First-principles data

r²SCAN run on Fe interstitial in a-Al2O3, charge state +1, ground-state site in each structural model, averaged over models (remark: this method missed its lab check; a learned potential made the glass) finished: distance from Fe to its nearest neighbor = 1.98 Å